{"formula": "Al2SeS", "sg": "P-6m2", "xc": "PBE+D3(BJ)", "ΔEf [eV atom⁻¹]": -0.78}
{"formula": "CoCu", "sg": "P-6m2", "xc": "MACE-MPA-0 (machine-learned potential)", "ΔEf [eV atom⁻¹]": 0.06}
{"formula": "Zr10AlPb6Sn", "sg": "P-31m", "xc": "DFT (PBEsol)", "V/N [Å3/atom]": 21.9}
{"formula": "Sc2InGaO6", "sg": "P-3m1", "case": "+1.5% uniaxial strain along [0001]", "xc": "DFT (r2SCAN)", "calculated minimum direct energy gap [eV]": 2.523}
{"formula": "BaO", "sg": "P4/nmm", "case": "fixed PbO cell", "xc": "r²SCAN+D3(BJ)", "remark": "doubtful", "directional harmonic mean hole mass ⟨1/mh*⟩⁻¹ [mₑ]": 1.483}
{"formula": "HfSiC2", "sg": "R3m", "xc": "rSCAN", "ΔEf [eV atom⁻¹]": -0.16}
{"formula": "Pb3CdTe4", "sg": "I4/mmm", "xc": "DFT-LDA", "density of states N(E) averaged over approximately EF ± 0.4 eV [states/eV per atom]": 0.301}
{"formula": "CrNbC2", "sg": "R-3m", "xc": "revPBE", "remark": "doubtful: it includes the strain energy of another functional's geometry", "ΔEf [eV atom⁻¹]": -0.21}
{"formula": "BiCr2SbO6", "sg": "R3", "xc": "PBE+U", "total magnetic moment per atom [Bohr magnetons per atom]": 0.60}
{"formula": "TaNb3Mo2", "sg": "P-3m1", "case": "under +0.75% shear between [0001] and [1-100]", "xc": "PET-MAD-S 1.6 (machine-learned potential)", "strain energy [meV/atom]": 0.174, "shear stress component [GPa]": 0.437}
{"formula": "Al4Se3S", "sg": "P3m1", "xc": "GW (G₀W₀@PBE)", "calculated E_gap [eV]": 2.03}
{"formula": "Ni4GeSi3", "sg": "Amm2", "case": "under biaxial strain of +1.5% in the (001) plane", "xc": "DFT-LDA", "V/N [Å3/atom]": 11.6}
{"formula": "K2SeBr6", "sg": "Fm-3m", "case": "+2% [111] uniaxial strain, lateral dimensions fixed", "xc": "HSE06@PBE", "calculated E_gap [eV]": 2.47}
{"formula": "Zn2HfSnO6", "sg": "R3", "case": "under biaxial strain of -1.2% in the (11-20) plane", "xc": "SevenNet-0 (machine-learned potential)", "V/N [Å3/atom]": 11.6}
{"formula": "ZrTa5C6", "sg": "P2/m", "xc": "PET-OMAD-S (machine-learned potential)", "Voigt–Reuss–Hill shear modulus [GPa]": 157.8, "polycrystalline Young's modulus (Hill) [GPa]": 401.1}
{"formula": "CsPbSnF5", "sg": "Fmmm", "xc": "DFT (PBE)", "ΔEf [eV atom⁻¹]": -2.38}
{"formula": "NbVW2", "sg": "Cm", "xc": "WC", "density of states N(E) averaged over approximately EF ± 0.4 eV [states/eV per atom]": 0.787}
{"formula": "Fe6Co6PtNi", "sg": "P4mm", "case": "+1.5% uniaxial strain along [100]", "xc": "DFT (PBE)", "calculated E_gap [eV]": 0.00}
{"formula": "MgAl2", "sg": "Fd-3m", "case": "+1.5% (001) biaxial strain, out-of-plane dimension fixed", "xc": "MEAM (force field)", "lowest optical-branch frequency at the BZ center (negative for an imaginary mode) [cm^-1]": 124.0}
{"formula": "HfZrN", "sg": "Cmmm", "case": "+1% strain applied along the [010] axis", "xc": "DFT (PBEsol)", "V/N [Å3/atom]": 15.5}
{"formula": "SnSiO4", "sg": "P-421m", "xc": "DFT (PBE)", "low-frequency dielectric constant": 17.3}
{"formula": "BiSb3Se3Te3", "sg": "R3m", "case": "at p = 1.5 GPa", "xc": "r²SCAN+D3(BJ)", "a [Å]": 4.146, "c-axis length [Å]": 58.63, "D_calc [g/cm^3]": 6.815, "mean nearest-neighbour distance [Å]": 2.941, "minimum distance from Se to its nearest neighbors [Å]": 2.808, "distance from selenium to the furthest atom in its first coordination sphere [Å]": 3.059}
{"formula": "Ti2S3Se", "case": "sheet, on the lattice of Hf2S3Se", "xc": "DFT (PBEsol)", "ionization potential [eV]": 6.09}
{"formula": "VHfSe2S2", "sg": "P3m1", "xc": "rev-vdW-DF2", "density of states N(E) averaged over approximately EF ± 0.2 eV [states/eV per atom]": 0.328, "degree of spin polarisation around EF [%]": 74.75, "maximum local spin moment [μB]": 1.148}